Relaxed structures from a DFT study of an NbOI2-type monolayer of NbOBr2; at +2% strain along the metal-oxygen chain axis with the other axis held

They can include metastable forms, forms that only their symmetry keeps from distorting, and reference structures, such as a clean host or a free molecule. Many lattices were held, and may come from another functional.

A free-standing sheet (4 Br, 2 Nb and 2 O atoms), relaxed in r2SCAN+rVV10:
8
Lattice="3.9465 0 0 0 6.9988 0 0 0 19" pbc="T T F"
Br 0.05 0 7.396
Br 0.05 3.499 7.736
O 2.026 1.51 9.5
Nb 3.826 1.495 9.5
Nb 0.221 5.504 9.5
O 2.021 5.489 9.5
Br 0.05 3.499 11.264
Br 0.05 0 11.604

A free-standing sheet (4 Br, 2 Nb and 2 O atoms), relaxed in r2SCAN+rVV10 while held at one point of the path of reversal:
8
Lattice="3.9465 0 0 0 6.9988 0 0 0 19" pbc="T T F"
Br 0.05 0 7.429
Br 0.05 3.499 7.77
O 2.025 1.51 9.533
Nb 3.826 1.495 9.533
Nb 0.221 5.504 9.533
O 2.021 5.489 9.533
Br 0.05 3.499 11.296
Br 0.05 0 11.637

A free-standing sheet (4 Br, 2 Nb and 2 O atoms), relaxed in r2SCAN:
8
Lattice="3.963 0 0 0 7.0329 0 0 0 19" pbc="T T F"
Br 0.05 0 7.4
Br 0.05 3.516 7.727
Nb 0.05 1.507 9.5
O 2.032 1.537 9.5
Nb 0.05 5.526 9.5
O 2.032 5.496 9.5
Br 0.05 3.516 11.273
Br 0.05 0 11.6

A free-standing sheet (4 Br, 2 Nb and 2 O atoms), relaxed in r2SCAN:
8
Lattice="3.963 0 0 0 7.0329 0 0 0 19" pbc="T T F"
Br 0.006 0 7.438
Br 3.932 3.517 7.77
Nb 0.209 1.507 9.533
O 1.998 1.542 9.533
Nb 0.209 5.526 9.533
O 1.998 5.491 9.533
Br 3.932 3.516 11.296
Br 0.006 0 11.627

A free-standing sheet (4 Br, 2 Nb and 2 O atoms), relaxed in r2SCAN:
8
Lattice="3.963 0 0 0 7.0329 0 0 0 19" pbc="T T F"
Br 0.05 0 7.398
Br 0.05 3.516 7.742
O 2.04 1.513 9.5
Nb 3.834 1.501 9.5
Nb 0.23 5.532 9.5
O 2.023 5.52 9.5
Br 0.05 3.516 11.258
Br 0.05 0 11.602

A free-standing sheet (4 Br, 2 Nb and 2 O atoms), relaxed in r2SCAN while held at one point of the path of reversal:
8
Lattice="3.963 0 0 0 7.0329 0 0 0 19" pbc="T T F"
Br 0.051 0 7.43
Br 0.05 3.517 7.775
O 2.04 1.513 9.533
Nb 3.834 1.501 9.533
Nb 0.23 5.533 9.533
O 2.024 5.52 9.533
Br 0.051 3.516 11.29
Br 0.05 0 11.635

A free-standing sheet (4 Br, 2 Nb and 2 O atoms), relaxed in PBEsol:
8
Lattice="3.9409 0 0 0 6.9656 0 0 0 19" pbc="T T F"
Br 0.05 0 7.416
Br 0.05 3.483 7.752
O 2.015 1.508 9.5
Nb 3.821 1.494 9.5
Nb 0.22 5.472 9.5
O 2.026 5.457 9.5
Br 0.05 3.483 11.248
Br 0.05 0 11.584

A free-standing sheet (4 Br, 2 Nb and 2 O atoms), relaxed in PBEsol while held at one point of the path of reversal:
8
Lattice="3.9409 0 0 0 6.9656 0 0 0 19" pbc="T T F"
Br 0.05 0 7.449
Br 0.05 3.483 7.785
O 2.015 1.508 9.533
Nb 3.821 1.494 9.533
Nb 0.22 5.472 9.533
O 2.026 5.457 9.533
Br 0.05 3.483 11.281
Br 0.05 0 11.617

A free-standing sheet (4 Br, 2 Nb and 2 O atoms), relaxed in LDA:
8
Lattice="3.8902 0 0 0 6.9028 0 0 0 19" pbc="T T F"
Br 0.049 0 7.426
Br 0.049 3.451 7.754
O 1.977 1.506 9.5
Nb 3.804 1.485 9.5
Nb 0.185 5.418 9.5
O 2.012 5.397 9.5
Br 0.049 3.451 11.246
Br 0.049 0 11.574

A free-standing sheet (4 Br, 2 Nb and 2 O atoms), relaxed in LDA while held at one point of the path of reversal:
8
Lattice="3.8902 0 0 0 6.9028 0 0 0 19" pbc="T T F"
Br 0.05 0 7.459
Br 0.049 3.451 7.786
O 1.977 1.506 9.533
Nb 3.804 1.484 9.533
Nb 0.185 5.418 9.533
O 2.012 5.397 9.533
Br 0.049 3.451 11.279
Br 0.05 0 11.606
